{"compound": "ring opening of adsorbed cyclo[C(CH3)(O)CHCCCH] to CH3C(O)CHCCCH* on Rh(100)", "method": "optB88-vdW//rev-vdW-DF2", "remark": "not checked against measurements", "reaction energy (each species adsorbed separately) [eV]": -0.67}
{"compound": "amorphous ternary oxide containing indium and gallium in a mole ratio of 1 to 5", "system": "O atom (bonded to 1 In and 2 Ga; 3.06 Å from the defect) at an O vacancy (charge 0; the missing O was bonded to 3 Ga; nearest metals Ga at 1.4 Å, Ga at 1.8 Å, Ga at 2.2 Å, Ga at 3.4 Å and Ga at 3.4 Å)", "method": "HSE06 on r2SCAN geometries", "remark": "such values missed their lab check; a learned potential made the glass", "quadrupole coupling C_Q of ¹⁷O [MHz]": 5.23}
{"compound": "H-terminated 4H-SiC(000-1) (one H per top C) with 12.2 H per nm² replaced by Cl", "system": "reaction H(surface) + HCl(g) → Cl(surface) + H2(g), 0.98 nm² supercell", "method": "rev-vdW-DF2//r2SCAN+rVV10", "remark": "r2SCAN+rVV10 missed its lab check on metals; a rebuilt layer, which a real surface needn't reach; on the hexagonally stacked one of this polytype's two terraces", "mean reaction energy (from zero up to this coverage) [eV]": 0.62, "mean reaction energy (from 9.2 per nm² up to this coverage) [eV]": 0.10}
{"compound": "otherwise H-covered Ge(001)-2×1", "system": "reaction CH2CH(CH3)2* → H* + CH2C(CH3)2(g) (β-hydride elimination; the group's β H atom goes to the Ge atom that bore the alkyl) at the two atoms of one dimer (Ge-CH2CH(CH3)2 and Ge-H), 2.56 nm² cell", "method": "transition-state theory on HSE06-D3(BJ)//r2SCAN+rVV10 with a CCSD(T) cluster correction", "remark": "not checked against measurements", "log10 of the rate constant of crossing the barrier in s⁻¹ (300 °C)": -14.8, "log10 of the rate constant of crossing the barrier in s⁻¹ (400 °C)": -10.5, "log10 of the rate constant of crossing the barrier in s⁻¹ (500 °C)": -7.3}
{"compound": "H-covered diamond(111) with one H per top C site", "system": "ordered monolayer of the alkene C14H28 (C-H* + R-CH=CH2 → C-CH2CH2R*, R = dodecyl)", "method": "optB88-vdW on rev-vdW-DF2 geometries", "remark": "this kind of calculation missed its lab check", "packing density with the lowest energy per molecule (out of 3.65, 4.56 and 5.21) [molecules/nm²]": 4.56}
{"compound": "deprotonation of [Pb(NH3)2(H2O)3]²⁺ in water to give [Pb(NH3)2(OH)(H2O)2]⁺ and H⁺", "method": "r2SCAN-D4/SMD//B3LYP-D4 with 12 explicit outer waters", "remark": "the same calculation in ωB97M-V/SMD missed its lab check; the method's mean absolute error on like measurements is 2.6 log units", "pKa at 25 °C": 5.5}
{"compound": "monoclinic HfO2", "system": "defect pair of silicon replacing hafnium and yttrium replacing hafnium (Si_Hf–Y_Hf), charge -1, atom: Y with 7 O at 2.13 to 2.38 Å, part of the defect", "method": "HSE06 ΔSCF on r2SCAN geometries", "remark": "such values missed their lab check, which had only other elements", "core-level Y 3d binding-energy shift (relative to Y on Hf's site at charge -1) [eV]": 0.46}
{"compound": "reaction SiH3CH3* → CH3* + SiH3* on Si-terminated tetragonal WSi2(112) precovered with 18.5 W per nm²", "system": "supercell area of 1.24 nm²", "method": "harmonic transition-state theory on optB88-vdW//rev-vdW-DF2", "remark": "the same calculation in rev-vdW-DF2 missed its lab check on clean surfaces' barriers; an adsorbed state may be short-lived; it may split as it lands; the layer is metastable; only an estimate, as no saddle converged; further bonds break past the saddle", "log10 of the forward rate constant in s⁻¹ (200 °C)": 11.4, "log10 of the forward rate constant in s⁻¹ (300 °C)": 11.5, "log10 of the forward rate constant in s⁻¹ (400 °C)": 11.6}
{"compound": "the gas-phase dissociative electron attachment e⁻ + ScCl2(OtBu) → ScCl2⁻ + OtBu", "method": "r2SCAN-D4//ωB97X-D3(BJ)", "remark": "not checked against measurements", "thermochemical threshold energy at 0 K [eV]": 3.68}
{"compound": "amorphous InGaZnO4 with a surface OH density of 6.9 nm⁻²", "system": "band of the Al-O stretch of O bonded to Al, Ga and In (mixed with the In-O stretch of O bonded to Al, Ga and In; one mode per cell) at the reacting site before the step O-AlMe(OiPr)* + H2O → O-Al(OH)(OiPr)* + CH4 (earlier: AlMe2(OiPr) monomer binds at O-H and loses Me as CH4), 1.2 nm² surface cell", "method": "PBEsol", "remark": "not checked against measurements; one small patch, and a learned potential made the glass; rough, from few k-points", "infrared intensity (per cell, summed over both in-plane directions) [km/mol]": 790}
{"compound": "the aqueous cleavage of the Si-Si bond of Si(SiH3)F2-SiH3 (a cluster model of silicon) by water", "system": "4 further explicit waters, in pure water, associative path", "method": "ωB97M-V/C-PCM//B3LYP-D4", "remark": "this method missed its lab check", "Gibbs energy barrier at 25 °C (largest rise from the reactants or any minimum reached first) [kJ/mol]": 87.4, "log10 of the Eyring rate per bond in s⁻¹ (25 °C, in pure water)": -2.5}
{"compound": "gas-phase protonolysis TS for ZrCl4 + CH3CH(CH3)OH → Zr(CH3CH(CH3)O)Cl3 + HCl", "system": "singlet PES", "method": "ωB97X-D3(BJ)", "Zr-Cl distance (breaking bond) [Å]": 2.78, "Zr-Cl Mayer bond order (breaking bond)": 0.41, "H-O distance (breaking bond) [Å]": 1.41, "H-O Mayer bond order (breaking bond)": 0.21, "Zr-O distance (forming bond) [Å]": 1.99, "Zr-O Mayer bond order (forming bond)": 0.77}
{"compound": "encounter complex in the gas-phase silyl-transfer reaction between ReCl5 and SiH2Cl2 yielding Re(SiHCl2)Cl4 and HCl", "system": "S = 1", "method": "r2SCAN-D4//ωB97X-D3(BJ) (ωB97X-V for some structures)", "remark": "not checked against measurements; strong spin-orbit coupling is left out", "enthalpy at 298 K relative to the separated reactants [kJ/mol]": -11.6}
{"compound": "wurtzite GaN", "space_group": "P63mc", "system": "Ca on Ga's site next to S on N's site, net spin 1 μB at charge +1 and 0 μB at charge 0", "method": "HISS", "remark": "such values missed their lab check", "relaxation energy (charge +1, from the geometry of charge 0) [eV]": 0.68, "Huang Rhys factor (charge +1, from the geometry of charge 0)": 18, "effective phonon energy (charge +1, along the +1/0 configuration coordinate) [meV]": 33, "relaxation energy (charge 0, from the geometry of charge +1) [eV]": 0.75, "Huang Rhys factor (charge 0, from the geometry of charge +1)": 18, "effective phonon energy (charge 0, along the +1/0 configuration coordinate) [meV]": 37}
{"compound": "gas-phase dissociative electron attachment e⁻ + Ti(MeCp)H3 → Ti(MeCp)H2 + H⁻", "method": "CCSD(T)//ωB97X-D3(BJ)", "remark": "not checked against measurements; some of this molecule's thresholds have a large triples correction", "thermochemical threshold energy at 0 K [eV]": 1.79}
{"compound": "thermal ALD of MoSi2 on Mo/Si-terminated tetragonal MoSi2(110) from Mo(N(CH3)2)4, then SiH3N(CH3)2", "system": "doses: 10 Pa for 2 s then 100 Pa for 10 s, with 5 s purges", "method": "a mean-field microkinetic model on rev-vdW-DF2 (worse than guessing on published processes)", "remark": "this model missed its lab check; growth from the precursor alone may be false; the model has no sink for the precursor's carbon, so any that stays limits growth; saturation is unsure, as dense layers rebuild the surface; unlimited, CVD-like growth from an endless supply of gas, with solid C favoured; the precursor alone deposits more if its residues can form a compound; not yet steady", "net Mo growth per cycle (300 °C) [atoms/nm²]": 0.80, "net Si growth per cycle (300 °C) [atoms/nm²]": 1.6}
{"compound": "initially bare W(110), then modified (added O: 3.5 per nm²)", "system": "recoil ejection of WO from the surface, kick along the outward normal to the group WO as a whole with ligands that it shared with its neighbours, which has 10 W-W and 2 O-W bonds to the surface and whose W lies 1.15 Å below the highest atom, 0.85 nm² cell at 0 K, one trajectory after a recoil of 11.77 eV, the departing fragment being the kicked atoms with any ligands that hung on them, less any that have broken away", "method": "r2SCAN molecular dynamics", "magnetic moment within the departing fragment's atomic spheres (at 16.03 fs) [μB]": 0.00, "magnetic moment within the departing fragment's atomic spheres (at 33.18 fs) [μB]": 0.00, "magnetic moment within the departing fragment's atomic spheres (at 54.18 fs) [μB]": 2.08, "magnetic moment within the departing fragment's atomic spheres (at 78.18 fs) [μB]": 3.40, "magnetic moment within the departing fragment's atomic spheres (at 105.16 fs) [μB]": 3.34, "magnetic moment within the departing fragment's atomic spheres (at 141.16 fs) [μB]": 3.82}
{"compound": "alpha-Al2O3", "space_group": "No. 167", "system": "interstitial tungsten atom (W_i), net spin moment: 0 μB for charge 0, 1 μB for charge -1", "method": "HISS", "remark": "one charge is never the lowest (negative U)", "mass-weighted displacement ΔQ between the charge states (0/-1) [amu^½ Å]": 7.86, "largest displacement of an atom between the charge states (0/-1) [Å]": 1.31}
{"compound": "gaseous SbH(iPr)2", "system": "name: hydridodiisopropylantimony", "method": "binary-encounter-Bethe (BEB) theory on Hartree-Fock orbitals with an ωB97M-V threshold", "remark": "not checked against measurements", "total electron-impact ionization cross section at 70 eV [Å²]": 21.3, "total electron-impact ionization cross section at 100 eV [Å²]": 20.3, "total electron-impact ionization cross section at 200 eV [Å²]": 15.7, "total electron-impact ionization cross section at 500 eV [Å²]": 9.01, "total electron-impact ionization cross section at 1000 eV [Å²]": 5.41}
{"compound": "gaseous SnCl3(acac)", "system": "name: (acetylacetonato)trichlorotin", "method": "G0W0@ωB97X-D3(BJ)//ωB97X-D3(BJ)", "remark": "not checked against measurements", "binding energy of occupied level 14 (counted from the highest, with levels of like energy grouped) [eV]": 15.1, "binding energy of occupied level 15 (counted from the highest, with levels of like energy grouped) [eV]": 15.6, "binding energy of occupied level 16 (counted from the highest, with levels of like energy grouped) [eV]": 15.8, "binding energy of occupied level 17 (counted from the highest, with levels of like energy grouped) [eV]": 15.9, "binding energy of occupied level 18 (counted from the highest, with levels of like energy grouped) [eV]": 16.3, "binding energy of occupied level 19 (counted from the highest, with levels of like energy grouped) [eV]": 17.3}
{"compound": "hydroxylated (-111) surface of monoclinic ZrO2 with 4.5 bridging OH groups per nm²", "system": "band of the O-H stretch of OH bonded to Hf and two Zr (one mode per cell) at the reacting site after the step O-H* + O-HfCl3* → (O)2HfCl2* + HCl (earlier: HfCl4 binds at O-H and loses Cl as HCl), 1.3 nm² surface cell", "method": "r2SCAN+rVV10", "remark": "such values missed their lab check in r2SCAN+rVV10; the product may have lower forms", "harmonic wavenumber [cm-1]": 3724, "anharmonic wavenumber (Morse estimate) [cm-1]": 3537, "harmonic wavenumber with D in place of H [cm-1]": 2709}
{"compound": "Ru_6 cluster on monolayer MoTe2", "system": "most stable configuration found, no reaction with the surface", "method": "PBEsol", "remark": "the same calculation in r2SCAN+rVV10 missed its lab check; rests on an intact structure that is metastable against reacting with the surface; its magnetic state differs between methods", "energy per atom relative to the bulk metal [eV]": 2.74, "binding energy per atom against free atoms (positive if bound) [eV]": 5.02, "energy to split into adsorbed clusters of 4 and 2 atoms [eV]": 2.92, "energy to split into adsorbed clusters of 3 and 3 atoms [eV]": 3.78}
{"compound": "ordinary Ge-Ge bond with one extra H, near the interface of GeO2 with Ge(001)", "system": "distance from interface 1 into the Ge: 1.1 Å", "method": "HSE06", "remark": "one site in one model; the passivant doesn't stay bonded at the defect", "net spin moment (charge state +1) [μB]": 0.00, "length of the H atom's shortest bond, to O (charge state +1) [Å]": 1.006, "intrinsic atomic orbital (IAO) charge of the H atom (charge state +1) [e]": 0.40}
{"compound": "bare Co(0001)", "system": "Si atom (bonded to H and 3 N) of intact adsorbed SiH(NMe2)3, coverage 1.19 per nm²", "method": "r2SCAN on r2SCAN+rVV10 geometries", "remark": "at best metastable, as a reacted form is lower", "Bader charge of Si (ground state) [e]": 2.95, "Bader charge of Si (with the core hole, counting its charge) [e]": 2.54, "adsorbate's gain of Bader electrons with the core hole (which overstates the charge transfer)": 0.54}
{"compound": "reaction Sc(Me-amd)Cp2* → ScCp2* + Me-amd* on Al/Sc-terminated Al3Sc(111) precovered with 2.5 CH3CH(CH2)CH3 per nm²", "system": "2.03 nm² cell, Me-amd: N,N'-dimethylacetamidinate", "method": "optB88-vdW//rev-vdW-DF2", "remark": "the same calculation in rev-vdW-DF2 missed its lab check on clean surfaces' barriers; the barrier may be far too high, as the path may not begin at the reactant's lowest pose", "activation barrier from the adsorbed reactant [eV]": 2.47, "energy of the transition state relative to the gas-phase reactant [eV]": 0.82}
{"compound": "amorphous ternary oxide containing indium and gallium in a mole ratio of 3 to 1", "system": "O atom (bonded to 4 In; 3.24 Å from the defect) at an O vacancy holding one H (charge -1; as H on metal; the missing O was bonded to 3 In and 1 Ga; nearest metals Ga at 1.7 Å, In at 1.9 Å, In at 2.4 Å, In at 2.5 Å and In at 3.6 Å)", "method": "HSE06 on r2SCAN geometries", "remark": "such values missed their lab check; a learned potential made the glass; it may ionize in a larger cell; metals trap two of the electrons, and in HSE06 such forms are almost never as stable as charge +1", "quadrupole coupling C_Q of ¹⁷O [MHz]": -2.28}
{"compound": "dangling bond on an As atom bonded to two Ga and one As, near the interface of Al2O3 deposited on the As-terminated GaAs(001) surface", "system": "1.2 Å into the GaAs from interface 1, the upper As-terminated (001) face of GaAs against Al2O3, total charge 0, reaction: As• + H2O → As-OH + H", "method": "r²SCAN", "remark": "one path at one site in one model; the released atom ends up bonded, not free; only H's modes are counted; not checked against measurements", "zero-point correction to the forward barrier (with hydrogen) [eV]": -0.197, "zero-point correction to the forward barrier (with deuterium) [eV]": -0.139, "zero-point correction to the reverse barrier (with hydrogen) [eV]": -0.073, "zero-point correction to the reverse barrier (with deuterium) [eV]": -0.051, "zero-point correction to the reaction energy (with hydrogen) [eV]": -0.125, "zero-point correction to the reaction energy (with deuterium) [eV]": -0.088}
{"compound": "silicon-rich amorphous SiN:H network in which H makes up 13% of the atoms (Si52N56H16 cell)", "system": "reaction Si-H + HCl → Si-Cl + H2 of one molecule with one Si-H bond, typical Si–H bond (1.48 Å), Si coordinated by 1 H + 2 N + 1 Si, leaving H bonded to 1 Si", "method": "rev-vdW-DF2 on r2SCAN+rVV10 geometries", "remark": "barely checked against measurements; the glass is a bond-switching model; probably about 0.2 eV too low, to judge by coupled cluster on molecules; the highest of 2 saddles; a higher saddle may lie on the way", "transition-state energy (relative to the free gas and the empty glass) [eV]": 1.39, "activation barrier (from the molecule's lowest state beside the bond) [eV]": 0.90}
{"compound": "N_O at the 180° domain wall on (010) in polar orthorhombic ZrO2 (space group Pca2_1)", "system": "DW type: tetragonal pattern conserved with no polar-layer offset, charge: -1, defect position in nonpolar parent cell: (0.25, 0.75, 0.25), site: 3-fold O, DW area per defect: 54 Å²", "method": "HSE06 on r2SCAN+rVV10 geometries", "remark": "not checked against measurements; the wall slides freely from some places; uncorrected for its images' field, which can attract the wall", "binding energy to the wall (positive if they attract) [eV]": 0.391}
{"compound": "silicon–oxygen bond rupture by HF together with a second HF in water for the Si(CH3)(OH)2–OSi(OH)3 cluster representing a low-k organosilicate", "system": "extra explicit H2O: 3, etchant: 1 mol/L, preassociated, mechanism: associative", "method": "PBE0-D3(BJ)/SMD//B3LYP-D4", "remark": "this method missed its lab check; the change with temperature is unreliable", "log10 of the Eyring rate per bond in s⁻¹ (80 °C, 1 mol/L of preassociated etchant)": 1.0}
{"compound": "a-InGaZnO (In:Ga:Zn = 2:1:3)", "system": "O atom (bonded to 2 In and 2 Zn; 3.64 Å from the defect) at interstitial H (charge +1; as a hydroxyl; nearest metals Zn at 2.4 Å, Zn at 2.5 Å, In at 2.5 Å, Ga at 2.7 Å and In at 2.7 Å)", "method": "r²SCAN", "remark": "such values missed their lab check; a learned potential made the glass; includes a lasting rearrangement of the glass; the sign means little, as η is near 1", "quadrupole coupling C_Q of ¹⁷O [MHz]": 2.26, "field-gradient asymmetry η": 0.96}
{"compound": "surface decomposition of Al(C2H5)F* to Al(C2H5)* + F* on the Al termination of Ni2Al3(10-11)", "method": "r2SCAN+rVV10//rev-vdW-DF2", "remark": "the same calculation in rev-vdW-DF2 missed its lab check", "activation barrier from the adsorbed reactant [eV]": 0.23}